DFT results

Compound	Space group	Theory	Remark	Result
LaAu₃Ga₃	Pmmn	r2SCAN	-	mean net atomic charge of La from Bader analysis 1.65 e; mean net atomic charge of Au from Bader analysis -0.95 e; mean net atomic charge of Ga from Bader analysis 0.40 e
Ba₂AgGa	P4/mmm	r2SCAN	-	resistivity × MFP, worst axis 24.1 ×10⁻¹⁶ Ω m²
ScW₅Mo₆	Immm	r2SCAN	-	absorptive part of the interband relative permittivity at 3 eV 22; absorptive part of the interband relative permittivity at 5 eV 20
Ga₂SiO₄F₂	Pnma	r2SCAN	-	O 2p electron count per atom (filled states) 5.0; occupied O 2p band center relative to the valence band maximum -2.53 eV; F 2p electron count per atom (filled states) 5.5; occupied F 2p band center relative to the valence band maximum -3.25 eV
BaCoO₂Cl	Cmcm	r²SCAN+U shifted to the HSE06 gap	-	E_onset (direct absorption, α = 1/μm) 3.70 eV; calculated absorption onset energy minus bandgap 0.00 eV; E_onset (direct absorption, α = 10/μm) 4.95 eV; direct-transition absorption coefficient α(589 nm) 0.00 per μm; ideal solar cell efficiency for a 0.5 μm thick absorber with direct absorption only 0.5 %
Mg2Mn3O8	Pmn21	r²SCAN+U	-	electron effective mass me* along the a direction 1.2 mₑ; c-axis electron effective mass 2.5 mₑ; electron effective mass me* along the b direction 4.3 mₑ
CuNiTeO₆	P4₂nm	r²SCAN+U	-	elastic modulus c11 233 GPa; elastic modulus c12 168 GPa; elastic modulus c13 129 GPa; elastic modulus c33 396 GPa; elastic modulus c44 86.2 GPa; elastic modulus c66 172 GPa
Ba₂ZrW₂N₆	R3̄m	r2SCAN	-	electron band mass 0.46 mₑ
RuPtGa2	P4/mmm	r2SCAN	metallic, and in good metals electrons carry most of the heat	Wiedemann–Franz estimate of κe at room temperature 53 W/mK; Pugh's ratio B/G 2.86; compressional wave velocity 4.92 km/s; transverse elastic wave velocity vt 2.40 km/s; average sound speed v_avg 2.70 km/s; Debye temperature TD 333 K; theoretical minimum κL 0.93 W/mK
CsTlBe₂F₈	C2/m	r2SCAN	-	average Bader volume of Cs 36.7 Å³; average Bader volume of Tl 14.7 Å³; average Bader volume of Be 1.3 Å³; average Bader volume of F 16.1 Å³
Rb₂Cr₂SnSe₆	C2/m	r²SCAN+rVV10	-	electron effective mass along a direction 3° from [100] 0.96 mₑ; electron effective mass me* along the b direction 1.2 mₑ; electron m* at 3° relative to the a–b plane normal 5.8 mₑ
SrSmAlO₄	I4mm	r2SCAN	-	average Bader volume of Sr 14.9 Å³; average Bader volume of Sm 15.2 Å³; average Bader volume of Al 3.1 Å³; average Bader volume of O 12.9 Å³